Computed values

*HCN → *CH + *N over Ru(10-11) by harmonic transition-state theory on rev-vdW-DF2 (remark: this method missed its lab check on barriers) -> log10(k_f/s⁻¹) at 200 °C 4.7, log10(k_f/s⁻¹) at 300 °C 6.2, log10(k_f/s⁻¹) at 400 °C 7.2, log10 of the reverse rate constant in s⁻¹ at 300 °C, per site at unit coverages -4.5, log10 of the reaction probability per gas-surface collision at 300 °C 0.0
the reaction CH3CH(CH3)NC(CH3)NC(CH3)2O* → CH3CH(CH3)NC(CH3)NC(CH3)CH3* + O* on Cu(111) by harmonic transition-state theory on r2SCAN+rVV10//rev-vdW-DF2 (remark: the same calculation in rev-vdW-DF2 missed its lab check on barriers) -> log10(k_f/s⁻¹) at 200 °C 2.7, log10(k_f/s⁻¹) at 300 °C 4.5, log10(k_f/s⁻¹) at 400 °C 5.8, log10 of the reverse rate constant in s⁻¹ at 300 °C, per site at unit coverages 11.4